DFT results

Q: What does r2SCAN+U give for Ca₂NiSbO₆ [P1̄]?
A: The magnetic moment is 0.10 μB/atom.